{"formula": "triclinic Li2AlGaSeTe3", "sg": "P1", "xc": "PBEsol", "atomic volume [A^3/atom]": 28}
{"formula": "LaPd6Si4", "sg": "P-6m2", "case": "Ga substituting for Si (9-fold site), 1 in 12", "xc": "rev-vdW-DF2", "density of states N(E) averaged over approximately EF ± 0.4 eV [states/eV per atom]": 0.433}
{"formula": "roterbärite (CuPdBiSe3)", "case": "(001) facet, t_film = 13.3 Å", "xc": "r2SCAN", "IP [eV]": 5.2}
{"formula": "orthorhombic Sr2Ni4MgZn5", "sg": "Cmmm", "xc": "r2SCAN", "bulk modulus B [GPa]": 81}
{"formula": "orthorhombic Co7CuAg2", "sg": "Amm2", "xc": "EAM (force field)", "bulk modulus B [GPa]": 143}
{"formula": "trigonal PdTl2F6", "sg": "P-3m1", "xc": "LDA", "E_f [eV per atom]": -1.8}
{"formula": "Pb3SeTe2", "sg": "Immm", "case": "(001) surface, 20.1 Å film", "xc": "r2SCAN", "surface energy γ [J m-2]": 0.4}
{"formula": "InGaAl2P4", "sg": "Pmm2", "case": "neutral In-on-Al antisite, 64-atom cell", "xc": "r2SCAN+D3(BJ)-ATM", "computed largest spacing between adjacent energy levels near the Fermi level [eV]": 1.818, "computed electronic gap between occupied and empty levels [eV]": 1.818}
{"formula": "trigonal MgPb2S3", "sg": "P-3m1", "xc": "HISS", "computed Eg [eV]": 1.1}
{"formula": "Co3Al", "sg": "Fm-3m", "case": "Fe substituting for Co (next to 4 Al and 4 Co), 1 in 24", "xc": "r2SCAN+rVV10", "energy of substitution [eV]": 0.1}
{"formula": "tetragonal CaCu2Al2", "sg": "I4/mmm", "xc": "r2SCAN", "unit-cell edge length a [Å]": 4.074, "lattice parameter c [Å]": 10.66}
{"formula": "trigonal AgZnGa", "sg": "P3m1", "case": "aluminum dopant on a gallium site (Al_Ga), 1 in every 9 substituted", "xc": "r2SCAN+SOC", "energy of substitution [eV]": -0.1}
{"formula": "tetragonal CaZrIr2", "sg": "P4/mmm", "xc": "PET-OMAD-S (machine-learned potential)", "bulk modulus B [GPa]": 126}
{"formula": "Sc2Ir2O7", "sg": "Fd-3m", "xc": "r2SCAN", "density of states N(E) averaged over approximately EF ± 0.4 eV [states/eV per atom]": 0.474}
{"formula": "monoclinic Ag2Ga2SSe3", "sg": "C2", "xc": "PBEsol", "E_f [eV per atom]": -0.4}
{"formula": "FeC6Sn2N6", "sg": "P-3", "case": "sheet, 1 layer", "xc": "TM", "remark": "doubtful", "directionally averaged hole effective mass (harmonic mean) [mₑ]": 2.898}